When the gas-phase reaction Pb(OH)4 → Pb(OH)3 + OH is calculated with a collision-limit estimate on ωB97M(2)//PBE0-D3(BJ) (remark: not checked against measurements), the log10 of an upper bound on the high-pressure rate constant in s⁻¹ (200 °C) is -10.3, the log10 of an upper bound on the high-pressure rate constant in s⁻¹ (300 °C) is -5.4 and the log10 of an upper bound on the high-pressure rate constant in s⁻¹ (400 °C) is -1.9. We ran r2SCAN+rVV10 on polar Pca2₁ HfO<sub>2</sub> with cation-site fractions of 6.25% La and 6.25% Nb (σ = 0, one Hf<sub>28</sub>La<sub>2</sub>Nb<sub>2</sub>O<sub>64</sub> SQS supercell, coherent polarization reversal with polar/spacer layer exchange) and found that its mean travel of the anions relative to the cations is 0.566 Å and its effective charge of an anion over its travel is -1.96 e. When MnP-type NiSi with C substituted on Si sites at the (101) twin boundary (area per solute atom of 1.01 nm²) is calculated with r²SCAN (remark: not checked against measurements; the fracture surfaces are metastable), the Rice-Wang change in the work of separation per solute atom (negative if embrittling) (solute left where the cleavage finds it) is -0.49 eV, the change in the work of separation per area (solute left where the cleavage finds it) is -0.08 J/m² and the free-surface segregation energy from a substitutional site in bulk NiSi (negative if bound) (solute left where the cleavage finds it) is -0.95 eV. We ran scalar-relativistic r2SCAN on an isolated pair of neutral Ca and Zr atoms (lowest electronic state found) and found that its energy of the next electron configuration found above the lowest (2.2 Å apart) is 0.41 eV, its energy of the next electron configuration found above the lowest (2.4 Å apart) is 0.39 eV and its energy of the next electron configuration found above the lowest (2.6 Å apart) is 0.33 eV. When an ordered monolayer of the thiol C10H5F17S (R-SH → RS* + ½ H2, R = 1H,1H,2H,2H-perfluorodecyl) on bare TiN(100) (3.74 molecules per nm², 2 per cell) is calculated with rev-vdW-DF2 (remark: this kind of calculation missed its lab check; such changes were mostly too negative), the change in work function on coating is 2.48 eV. When AlN in the flat-layer P6_3/mmc-type hexagonal structure (planarity imposed), with Mg on 25% and Ta on 12.5% of cation sites (film constrained in plane to the (0001) net of the wurtzite phase, equibiaxial strain +3%, alloy modeled by one Al<sub>30</sub>Mg<sub>12</sub>Ta<sub>6</sub>N<sub>48</sub> SQS) is calculated with LDA (remark: not checked against measurements), the lattice constant a is 3.297 Å and the lattice constant c is 4.284 Å. When Ti<sub>Ga</sub> in wurtzite GaN (P6<sub>3</sub>mc, no. 186) (charge 0, spin 1/2, about Cs symmetry, nucleus: Ga with 4 N at 1.94 to 1.96 Å, 3.23 Å from the atom with the most spin, mean of 2 alike) is calculated with PBEsol on HSE06 geometries (remark: the sign means little, as η is near 1), the quadrupole coupling eQVzz/h of ⁶⁹Ga is 2.47 MHz. When splitting of chemisorbed SiFI3 into adsorbed SiFI2 and an iodine adatom on Si-terminated WSi2(112) with the tetragonal structure is calculated with rev-vdW-DF2 (remark: the saddle is mainly another motion than the bond's breaking), the Si-I distance in the transition state (breaking bond) is 2.51 Å, the magnitude of the transition state's imaginary frequency (rigid slab) is 82 cm-1, the net Bader charge on the adsorbate in the transition state is -0.14 e and the zero-point correction to the forward barrier is -0.01 eV. We ran LDA on ZrO<sub>2</sub>, tetragonal, S.G. P42/nmc, cation sites 3.12% Zn and 3.12% W (fully relaxed Zr<sub>30</sub>ZnWO<sub>64</sub> supercell, one special quasi-random structure) (remark: the same calculation in r2SCAN+rVV10 missed its lab check) and found that its mean static permittivity (at fixed strain) is 43.2, its lowest principal static permittivity (at fixed strain) is 22.0, its middle principal static permittivity (at fixed strain) is 53.0 and its highest principal static permittivity (at fixed strain) is 54.6. When the reaction of adsorbed NiCl with adsorbed H to give adsorbed Ni and adsorbed HCl on the Si-terminated (111) surface of NiSi<sub>2</sub> is calculated with RPBE//rev-vdW-DF2 (remark: this method puts whole depositions too far uphill), the reaction energy (each species adsorbed separately) is 0.98 eV. We ran HSE06 (partly with r2SCAN force constants) + T-matrix and Boltzmann transport on Zn<sub>Zr</sub> in monoclinic ZrO<sub>2</sub> (q = -2, defect density 1×10²⁰ cm⁻³, without phonon-carrier scattering, orientational average) (remark: the same calculation in r2SCAN missed its lab check on dopants that give free carriers; the defect's scattering is probably a little low; the host's anharmonic force constants fit less well than usual) and found that its lattice thermal conductivity at 200 K is 12.6 W/(m K), its lattice thermal conductivity at 400 K is 6.92 W/(m K) and its lattice thermal conductivity at 600 K is 5.04 W/(m K). We ran RPBE on an isolated Co adatom on Cu(100) covered with 0.25 ML of I (remark: not checked against measurements; the added element's arrangement is assumed) and found that its hopping diffusion barrier in the easiest direction is 0.543 eV.